First-principles data

polar o-phase (Pca21) HfO₂ (011) film with 4 layers of metal ions and vacuum on both sides, polar axis c, with 1 × (F⁻ added on the positive face and O replaced by F on the negative face) per 37 Å² cell / r2SCAN+rVV10 (remark: not checked against measurements) / cation layer 1 effective coordination number (layers numbered from the +P face): 5.6 / cation layer 2 effective coordination number (layers numbered from the +P face): 6.5 / cation layer 3 effective coordination number (layers numbered from the +P face): 6.6 / cation layer 4 effective coordination number (layers numbered from the +P face): 5.2
freestanding ZrO₂ membrane with (011) faces and 8 cation layers, derived from the monoclinic P21/c polymorph, with 2 × (O replaced by 2 F) on each face per 38 Å² cell / r2SCAN+rVV10 (remark: not checked against measurements) / layer-resolved ECoN averaged over both slab faces, cation layer 1 from the surface: 5.6 / layer-resolved ECoN averaged over both slab faces, cation layer 2 from the surface: 6.7 / layer-resolved ECoN averaged over both slab faces, cation layer 3 from the surface: 6.6 / layer-resolved ECoN averaged over both slab faces, cation layer 4 from the surface: 6.7